Calculated properties

At the ωB97X-D3(BJ) level, gaseous Ta(vinyl)F4⁺ (doublet, cation of: tetrafluoro(vinyl)tantalum) shows a zero-point energy EZP of 1.324 eV.

At the r2SCAN ΔSCF on r2SCAN+rVV10 geometries level, an F atom (bonded to W; one of 6 alike) of intact adsorbed WF6 on amorphous Al₂O₃ surface at a coverage of 7.2 OH per nm² (surface coverage 0.90 nm⁻²) (remark: not checked against measurements; one small patch, and a learned potential made the glass; the surface is metastable, as it has a lower form; a bond of the surface opens; less sure, as electrons probably drifted into a level that the hole pulls down) shows a ΔBE(F 1s) vs. F bonded to W in WF₆(g) of -2.46 eV and a final-state contribution to the F 1s core-level shift relative to F bonded to W in gas-phase WF₆ of -1.04 eV.

According to harmonic transition-state theory on RPBE//rev-vdW-DF2, H₂O(ad) + Cl(ad) → HCl(ad) + OH(ad) on RhSi(011) (MnP prototype, Si termination, b < a < c) (remark: a lower minimum lies just before the saddle) has a log10 of the forward rate coefficient in s⁻¹ per surface site at 200 °C, for unit coverages of the reactants of 7.3, a log10 of the forward rate coefficient in s⁻¹ per surface site at 300 °C, for unit coverages of the reactants of 8.1 and a log10 of the forward rate coefficient in s⁻¹ per surface site at 400 °C, for unit coverages of the reactants of 8.7.

At the HISS + transition-state theory with a kT/h prefactor level, O vacancy in the vicinity of the a-InGaZnO₄/a-SiO₂ interface (model no. 2) (1.8 Å into the amorphous SiO2 from interface 1, total charge 0, reaction: Si-Si + H2O → Si-OH + H-Si) (remark: one path at one site in one model; the bonds that change differ from those named; may include a change elsewhere in the stack; more than one step, with one saddle converged; not checked against measurements) shows a log10(kf/s⁻¹) with zero-point energy correction at 125 °C of 6.4, a log10(kf/s⁻¹) with zero-point energy correction at 400 °C of 9.3, a log10(k_rev/s⁻¹) with zero-point energy correction at 125 °C of -26.8 and a log10(k_rev/s⁻¹) with zero-point energy correction at 400 °C of -10.3.

At the r2SCAN+rVV10 on rescaled rev-vdW-DF2 geometries level, Ge in place of one Rh atom 4.0 Å below the Rh(110) surface (remark: the same calculation in rev-vdW-DF2 missed its lab check on pure metals) shows a substitutional energy of Ge at the Rh site (μ_Ge and μ_Rh from the pure solids) of -0.91 eV and a segregation energy E_seg with respect to the same type of site at a depth of 5.2 Å (negative if this site is favoured) of -0.03 eV.

According to r2SCAN on HSE06 geometries, the C_O defect in low quartz (silicon dioxide) (charge -1, spin 1/2, about C1 symmetry, nucleus: O with 2 Si at 1.61 to 1.66 Å, 2.77 Å from the atom with the most spin) has a ¹⁷O nuclear quadrupole coupling e²Qq/h of -4.55 MHz and a spin density integrated over the atom's Voronoi cell of 0.016 electrons.

According to DD-PBE0 on HSE06 geometries, the V_O defect in monoclinic zirconium dioxide (space group P2₁/c) (charge -1, spin 1/2, on the O site with 4 Zr at a mean 2.21 Å, about C1 symmetry, nucleus: Zr with 6 O at 2.07 to 2.26 Å, 3.43 Å from the atom with the most spin) (remark: hardly checked against measurements for such a metal; much of the isotropic part may be the PAW potential's error; the isotropic part is numerically unsure by about 3 MHz; the orbital term is left out, and may be large; the isotropic part lacks core polarization) has an isotropic component of the ⁹¹Zr hyperfine tensor of -15.4 MHz.

At the rev-vdW-DF2 level, TiF4 adsorbed on bare CoSi2(111), ending in a Si-Co-Si trilayer (coverage 0.91 per nm², intact) shows a shortest bond length between an Ti atom of the adsorbate and an Co atom of the surface of 2.46 Å.

At the DFT-PBEsol level, substitutional Os on the Ti site at a prismatic ⟨a⟩ edge dislocation in Ti (titanium) (space group P6₃/mmc) (1/3⟨11-20⟩(11̄00) slip system, line direction ξ = [0001], 1 defect per 9.2 Å of line length) (remark: the same calculation in r2SCAN missed its lab check in other metals) shows a defect–dislocation interaction energy, with attraction counted as positive of 1.04 eV.

At the binary-encounter-Bethe (BEB) theory on Hartree-Fock orbitals with an ωB97M-V threshold level, gaseous Rh(O)H (name: hydridooxorhodium) (remark: not checked against measurements; Hartree-Fock's electronic state may differ from DFT's) shows a peak electron-impact TICS of 6.91 Å² and an electron energy E_max at peak ionization cross section of 86 eV.

According to r2SCAN on r2SCAN+rVV10 geometries, a surface N atom (bonded to 3 Si; 3.7 Å below the adsorbate-free surface's top heavy atom) beside intact adsorbed Hf(NMe2)4 on amorphous Si₃N₄ surface with 4.3 NH₂ and 4.3 NH groups per nm² (surface coverage 0.86 nm⁻²) (remark: one small patch, and a learned potential made the glass; the surface is metastable, as it has a lower form; a bond of the surface opens) has a N Bader charge (ground state) of -2.29 e and an atoms-in-molecules (AIM) charge on N with the core vacancy present and its charge counted of -1.72 e.

According to hybrid DFT (HSE06), N on O's site in amorphous In-Ga-Zn oxide (In:Ga:Zn = 1:1:4) (at an O site originally bonded to Zn at 1.99 Å, Zn at 2.03 Å, Zn at 2.04 Å, Zn at 2.09 Å) (remark: a learned potential made the glass; not checked against measurements, and a related check on crystals missed; a single hole may be bound too weakly; one site in one model) has a transition level ε(1+/0) measured down from the CBM of 0.92 eV, a transition level ε(0/1-) measured down from the CBM of 1.08 eV, a transition level ε(1+/0) measured from the VBM of 1.46 eV and a transition level ε(0/1-) measured from the VBM of 1.30 eV.

According to B3LYP-D4/C-PCM, the third transition state in the aqueous cleavage of the Hf-O bond of Hf(OH)3-OHf(OH)3 (a cluster model of HfO2) by acetic acid (3 further explicit waters, etchant at 1 mol/L, a path on which the metal first binds the new group; at this point: Hf-O breaks) has an internuclear distance of the scissile Hf–O bond to the leaving group of 2.784 Å and an imaginary frequency (absolute value) of 77 cm⁻¹.

At the r2SCAN+rVV10 level, Ti-alloyed polar Pca2₁ ZrO₂ with Ti on 6.25% of cation sites (single-domain (111) epitaxial film at -3% in-plane biaxial strain, single Zr₃₀Ti₂O₆₄ SQS, 1 ∥ long axis, 3 ∥ polarization defined relative to the fluorite phase) (remark: not checked against measurements) shows a piezoelectric modulus d33,f of a laterally clamped film along the surface normal of -3.96 pm/V.

According to PBEsol on rescaled r2SCAN geometries, an unsupported nanowire of diameter 0.6 nm with its axis along [110], made of Mo (molybdenum) (space group Im3̄m) (8-atom repeat unit) (remark: functionals differ widely on its moments) has a highest atom-resolved magnetic moment of 0.00 Bohr magnetons.

According to DFT (r2SCAN), the intrinsic stacking fault on (111) in BN (space group F-43m) (with 10×10²⁰ free electrons per cm³) has an excess volume per unit fault area, ΔV/A of 0.039 Å.